We ran r2SCAN+rVV10 on Ca2SnS4 (Pnma) (temperature: 600 K) and found that its upper cut-off frequency enclosing 50% of the integrated spectral thermal conductivity κ(ω) for 100 nm grains is 46 cm^-1 and its upper cut-off frequency enclosing 90% of the integrated spectral thermal conductivity κ(ω) for 100 nm grains is 131 cm^-1.
Experiment gives Li2BeSiO4 (Pc) a density of 2.69 g/cm³ (liberite, from X-ray cell). When Li2BeSiO4 (Pc) is calculated with r2SCAN, the hull distance is 0.0 meV per atom, the energy of cohesion is 5.70 eV per atom and the D_calc is 2.72 g/cm3.
We ran r2SCAN on Sr3MgSi2O8 (tristrontium magnesium disilicate) (C2/c) (remark: without LO-TO splitting) and found that its highest phonon wavenumber at q = 0 (without LO–TO splitting) is 1073 cm^-1.
When electrons in the conduction band of BaSeS2 (P-421m) is calculated with r2SCAN with spin–orbit coupling, the maximum power factor divided by relaxation time at 300 K with a Seebeck coefficient magnitude of at least 100 μV/K is 3.8 ×10¹⁰ W/(m K² s).
When NaZnP (P4/nmm) is calculated with r2SCAN, the specific heat at constant volume at 298 K is 0.586 J/(g K).
When BaSrNF (R3m) (temperature: 300 K) is calculated with r2SCAN, the median group velocity vg of the heat carriers in the direction of maximum thermal conductivity is 1.8 km s⁻¹ and the median phonon lifetime (heat-carrying modes, κ_max direction) is 3.6 ps.
We ran r2SCAN+U on Na3UF8 (I4/mmm) and found that its U–F nearest-neighbor distance is 2.19 Å and its Na–F nearest-neighbor distance is 2.39 Å.
When ScAlSe3 (Ama2) is calculated with r2SCAN and r2SCAN+rVV10, the refractive index na (E ∥ a) is 2.573, the nb is 2.144 and the index of refraction for c-polarized light is 2.563.
We ran HSE06 with spin–orbit coupling on electrons in the conduction band of C6H18O8P2Zn (C2/c) and found that its S at carrier concentration 1e+18 cm⁻³ and T = 900 K is -655 μV K⁻¹, its S at carrier concentration 1e+19 cm⁻³ and T = 900 K is -457 μV K⁻¹, its S at carrier concentration 1e+20 cm⁻³ and T = 900 K is -259 μV K⁻¹ and its S at carrier concentration 1e+21 cm⁻³ and T = 900 K is -66 μV K⁻¹.
When Ca(SCN)2·4H2O (P3221) is calculated with r2SCAN and r2SCAN+rVV10, the refractive index n⊥ for polarisation normal to c is 1.638 and the index of refraction for c-polarized light is 1.633.
When CrV4S8 (P63/mmc) is calculated with r2SCAN, the 1D u_rms(Cr) at 298 K is 0.069 Å, the 1D u_rms(V) at 298 K is 0.066 Å and the 1D u_rms(S) at 298 K is 0.072 Å.
We ran r2SCAN on delafossite copper indium oxide (R-3m) (temperature: 600 K) and found that its phononic part of the thermal conductivity is 13 W/(m K), its phonon thermal conductivity of the isotopically pure crystal is 13 W/(m K), its lattice thermal conductivity κL for 100 nm grains is 7.7 W/(m K), its phonon thermal diffusivity Dph is 4.5 mm²/s, its heat capacity at constant volume (Cv) is 2.85 MJ/(m³ K) and its heat-capacity-weighted mean anharmonic linewidth relative to frequency (%) is 2.7.